[DFT (PBE)] ordered GaP0.75As0.25 (Cm), -3% strain applied along the [010] axis: lattice constant a = 13.08 Å, lattice constant b = 3.818 Å, lattice constant c = 6.868 Å, density = 4.386 g/cm³, mean distance to the nearest neighbour = 2.378 Å, shortest distance from P to its first shell of neighbours = 2.363 Å